Simulation summary

With LAK with a full core hole on r2SCAN geometries, we obtain for an O atom (neighbours Ga at 1.91 Å (which has 5 O), In at 2.04 Å (5 O), In at 2.07 Å (5 O); 3.92 Å from the defect) at an O vacancy (charge +2; the missing O was bonded to 3 In and 1 Ga; nearest metals Ga at 1.8 Å, In at 2.1 Å, In at 2.1 Å, In at 2.6 Å and Ga at 3.8 Å) in amorphous In-Ga-O with In:Ga = 2:1 (broadened by 1 eV, energy scale aligned to the experimental peak of ZnO) (remark: not checked against measurements; a learned potential made the glass; includes a lasting rearrangement of the glass) an oxygen K-edge photoabsorption cross section at peak 1 of 4 of 0.98 Mb, an O K-edge XANES peak height (absolute cross section, 2nd of 4 peaks) of 0.76 Mb, a peak absorption cross section σ_peak at the oxygen K edge (3rd peak out of 4) of 0.62 Mb and an absolute height of the 4th of 4 oxygen K-edge XAS peaks of 0.45 Mb. With r2SCAN with a full core hole, we obtain for an O atom (neighbours Ga at 1.88 Å (which has 5 O), Ga at 1.91 Å (5 O), In at 2.14 Å (4 O)) in amorphous In-Ga-O with In:Ga = 1:5 (quenched structure 7, no defects, broadening of 1 eV, energy axis shifted so the ZnO peak matches experiment) (remark: not checked against measurements; a learned potential made the glass) an oxygen K-edge photoabsorption cross section at peak 1 of 2 of 1.39 Mb and an O K-edge XANES peak height (absolute cross section, 2nd of 2 peaks) of 0.43 Mb. With r2SCAN with a full core hole, we obtain for an O atom (of a hydroxyl; neighbours Ga at 1.91 Å (which has 5 O), In at 2.22 Å (5 O), Ga at 2.30 Å (5 O); H at 1.022 Å; 1.02 Å from the defect) at interstitial H (charge +1; as a hydroxyl; nearest metals Ga at 2.3 Å, In at 2.5 Å, In at 2.5 Å, Ga at 2.6 Å and Ga at 2.8 Å) in amorphous In-Ga-Zn-O (In:Ga:Zn = 1:4:1) (broadened by 1 eV, energy scale aligned to the experimental peak of ZnO) (remark: not checked against measurements; a learned potential made the glass) an oxygen K-edge photoabsorption cross section at peak 1 of 3 of 0.81 Mb, an O K-edge XANES peak height (absolute cross section, 2nd of 3 peaks) of 1.91 Mb and a peak absorption cross section σ_peak at the oxygen K edge (3rd peak out of 3) of 0.31 Mb. Calculations on an O atom (neighbours Ga at 1.86 Å (which has 6 O), Ga at 1.96 Å (6 O), In at 2.10 Å (6 O), Ga at 2.16 Å (5 O)) in amorphous In-Ga-O with In:Ga = 1:2 (quenched structure 1, no defects, broadening of 1 eV, energy axis shifted so the ZnO peak matches experiment) with r2SCAN with half a core hole (remark: not checked against measurements; a learned potential made the glass) yield an oxygen K-edge photoabsorption cross section at peak 1 of 3 of 0.87 Mb, an O K-edge XANES peak height (absolute cross section, 2nd of 3 peaks) of 1.09 Mb and a peak absorption cross section σ_peak at the oxygen K edge (3rd peak out of 3) of 0.97 Mb. With r2SCAN with half a core hole, we obtain for an O atom (neighbours In at 2.03 Å (which has 7 O), In at 2.07 Å (6 O), In at 2.07 Å (6 O)) in amorphous In-Ga-Zn oxide (In:Ga:Zn = 3:2:1) (defect-free, quenched sample 4, 1 eV broadening, energy scale calibrated to ZnO's measured peak) (remark: not checked against measurements; a learned potential made the glass) an oxygen K-edge photoabsorption cross section at peak 1 of 3 of 1.07 Mb, an O K-edge XANES peak height (absolute cross section, 2nd of 3 peaks) of 1.10 Mb and a peak absorption cross section σ_peak at the oxygen K edge (3rd peak out of 3) of 0.45 Mb. Calculations on an O atom (neighbours Ga at 1.77 Å (which has 4 O), Zn at 1.93 Å (4 O), Zn at 2.06 Å (4 O)) in amorphous Ga-Zn oxide (Ga:Zn = 1:1) (defect-free, quenched sample 2, 1 eV broadening, energy scale calibrated to ZnO's measured peak) with r2SCAN with half a core hole (remark: not checked against measurements; a learned potential made the glass) yield an oxygen K-edge photoabsorption cross section at peak 1 of 3 of 0.99 Mb, an O K-edge XANES peak height (absolute cross section, 2nd of 3 peaks) of 1.07 Mb and a peak absorption cross section σ_peak at the oxygen K edge (3rd peak out of 3) of 0.56 Mb. With LAK with a full core hole on r2SCAN geometries, we obtain for an O atom (neighbours In at 2.06 Å (which has 5 O), In at 2.07 Å (5 O), In at 2.23 Å (6 O)) in low-density non-crystalline InGaZnO4 (mass density 5.53 g/cm³) (quenched structure 7, no defects, broadening of 1 eV, energy axis shifted so the ZnO peak matches experiment) (remark: not checked against measurements; a learned potential made the glass) an oxygen K-edge photoabsorption cross section at peak 1 of 2 of 1.02 Mb and an O K-edge XANES peak height (absolute cross section, 2nd of 2 peaks) of 0.72 Mb. Calculations on an O atom (neighbours Zn at 2.05 Å (which has 5 O), Zn at 2.08 Å (4 O), Zn at 2.09 Å (4 O), Zn at 2.11 Å (5 O), Zn at 2.36 Å (6 O)) in amorphous In-Zn-O with In:Zn = 1:2 (quenched structure 3, no defects, broadening of 1 eV, energy axis shifted so the ZnO peak matches experiment) with r2SCAN with half a core hole (remark: not checked against measurements; a learned potential made the glass) yield an oxygen K-edge photoabsorption cross section at peak 1 of 3 of 1.49 Mb, an O K-edge XANES peak height (absolute cross section, 2nd of 3 peaks) of 0.82 Mb and a peak absorption cross section σ_peak at the oxygen K edge (3rd peak out of 3) of 0.45 Mb. Calculations on an O atom (neighbours In at 2.17 Å (which has 5 O), In at 2.18 Å (6 O), In at 2.25 Å (6 O), In at 2.31 Å (7 O)) in amorphous In2O3 (defect-free, quenched sample 6, 1 eV broadening, energy scale calibrated to ZnO's measured peak) with r2SCAN with half a core hole (remark: not checked against measurements; a learned potential made the glass) yield an oxygen K-edge photoabsorption cross section at peak 1 of 3 of 1.26 Mb, an O K-edge XANES peak height (absolute cross section, 2nd of 3 peaks) of 0.98 Mb and a peak absorption cross section σ_peak at the oxygen K edge (3rd peak out of 3) of 0.45 Mb. With LAK with a full core hole on r2SCAN geometries, we obtain for an O atom (of a hydroxyl; neighbours Ga at 1.83 Å (which has 4 O), Zn at 1.92 Å (4 O); H at 0.981 Å; 0.98 Å from the defect) at interstitial H (charge +1; as a hydroxyl; nearest metals Ga at 2.4 Å, Zn at 2.6 Å, Ga at 2.7 Å, Ga at 2.9 Å and Zn at 3.0 Å) in amorphous In-Ga-Zn-O (In:Ga:Zn = 1:3:2) (broadened by 1 eV, energy scale aligned to the experimental peak of ZnO) (remark: not checked against measurements; a learned potential made the glass) an oxygen K-edge photoabsorption cross section at peak 1 of 2 of 1.52 Mb and an O K-edge XANES peak height (absolute cross section, 2nd of 2 peaks) of 0.43 Mb. With r2SCAN with a full core hole, we obtain for an O atom (neighbours Zn at 1.83 Å (which has 4 O), Zn at 1.90 Å (4 O), In at 2.04 Å (5 O)) in amorphous In-Ga-Zn-O (In:Ga:Zn = 1:1:2) (quenched structure 6, no defects, broadening of 1 eV, energy axis shifted so the ZnO peak matches experiment) (remark: not checked against measurements; a learned potential made the glass) an oxygen K-edge photoabsorption cross section at peak 1 of 2 of 1.19 Mb and an O K-edge XANES peak height (absolute cross section, 2nd of 2 peaks) of 0.40 Mb. Calculations on an O atom (of a hydroxyl; neighbours Ga at 1.88 Å (which has 4 O), Zn at 1.98 Å (4 O), Zn at 2.24 Å (5 O); H at 1.003 Å; 1.0 Å from the defect) at interstitial H (charge +1; as a hydroxyl; nearest metals Ga at 2.4 Å, Zn at 2.5 Å, Zn at 2.5 Å, Zn at 2.6 Å and Zn at 2.8 Å) in amorphous Ga-Zn-O with Ga:Zn = 1:2 (broadened by 1 eV, energy scale aligned to the experimental peak of ZnO) with r2SCAN with half a core hole (remark: not checked against measurements; a learned potential made the glass; includes a lasting rearrangement of the glass) yield an oxygen K-edge photoabsorption cross section at peak 1 of 2 of 0.97 Mb and an O K-edge XANES peak height (absolute cross section, 2nd of 2 peaks) of 1.74 Mb.